4H-silicon carbide (P6$_3$mc), B-for-Si substitution complexed with interstitial F (B$_{\mathrm{Si}}$–F$_{\mathrm{i}}$), 4H polytype, charge -1, spin 1/2, on the quasi-cubic site of Si, about C1 symmetry, nucleus: C with 3 Si at 1.80 to 1.83 Å and 1 F at 1.90 Å, with the most spin by HSE (remark: this charge is never the stable one) => ¹³C isotropic hyperfine parameter a$_{iso}$ 70.1 MHz, axial component b of the carbon-13 hyperfine tensor (A∥ = a + 2b) 57.9 MHz, Voronoi atomic spin population ρ 0.602 electrons, integrated s spin density inside the atomic PAW sphere 0.021 electrons, l = 1 component of the spin population in the atom's PAW sphere 0.318 electrons
cubic diamond (carbon), N at a substitutional site complexed with S at a substitutional site (N$_{\mathrm{C}}$–S$_{\mathrm{C}}$), charge 0, spin 1/2, about Cs symmetry, nucleus: C with 3 C at 1.49 to 1.53 Å and 1 S at 1.77 Å, 1.77 Å from the atom with the most spin by HSE (remark: this charge is never the stable one) => ¹³C isotropic hyperfine parameter a$_{iso}$ 174 MHz, axial component b of the carbon-13 hyperfine tensor (A∥ = a + 2b) 11.6 MHz, Voronoi atomic spin population ρ 0.112 electrons, integrated s spin density inside the atomic PAW sphere 0.023 electrons, l = 1 component of the spin population in the atom's PAW sphere 0.064 electrons